Compound & Space group & System & Theory & Remark & Energy of the lowest-lying plasmon mode for the most conducting or the mean polarization [eV] \\
\hline
Mg-Pd-Zn compound Mg$_2$PdZn & Fm-3m, cubic & - & r2SCAN, for the best-conducting or the mean polarisation & - & 11.85 \\
Li2ZnGa & R-3m & - & r2SCAN+rVV10, for the best-conducting or the mean polarisation & - & 2.26 \\
Ba-Cu-Sn compound BaCuSn$_2$ & Cmcm, orthorhombic & - & r2SCAN+rVV10, for the best-conducting or the mean polarisation & - & 11.46 \\
BiThTe & P4/nmm & - & r2SCAN, for the best-conducting or the mean polarisation & - & 15.86 \\
Ba-Ga compound BaGa$_6$ & Cmmm, orthorhombic & - & r2SCAN, for the best-conducting or the mean polarisation & - & 12.21 \\
CaGe3Sb3Te & P4/mmm & - & r2SCAN, for the best-conducting or the mean polarisation & above a zero of ε1 at 5.48 eV that is too damped to count & 16.14 \\
lithium magnesium silicide Li$_2$Mg$_6$Si$_3$ & Immm, orthorhombic & - & r2SCAN, for the best-conducting or the mean polarisation & - & 13.53 \\
Y$_6$B$_7$F$_6$ & C2/m, monoclinic & - & r2SCAN+rVV10, for the best-conducting or the mean polarisation & - & 1.96 \\
MgIn2Te3 & I4/mmm & wavelength: 700, thickness: 10 & r2SCAN+rVV10, for the best-conducting or the mean polarisation & - & 1.59 \\
Ti$_2$PbC MAX phase & - & - & r2SCAN+rVV10, for the best-conducting or the mean polarisation & - & 15.70 \\
Pt-In-Al compound PtInAl & R-3m, rhombohedral & - & r2SCAN, for the best-conducting or the mean polarisation & above a zero of ε1 at 2.76 eV that is too damped to count & 14.67 \\
Pd3Te2 & Cmcm & - & r2SCAN, for the best-conducting or the mean polarisation & - & 16.37 \\
lithium zinc germanide LiZn$_2$Ge & Fm-3m, cubic & - & r2SCAN, for the best-conducting or the mean polarisation & - & 14.19 \\
hafnium niobium phosphide HfNbP & Pnma, orthorhombic & - & r2SCAN, for the best-conducting or the mean polarisation & - & 20.94 \\
InZr$_2$NS$_2$ & R-3m, rhombohedral & - & r2SCAN+rVV10, for the best-conducting or the mean polarisation & above a zero of ε1 at 3.21 eV that is too damped to count & 18.32 \\
AlB2-type LuB$_2$ & - & - & r2SCAN, for the best-conducting or the mean polarisation & - & 19.48 \\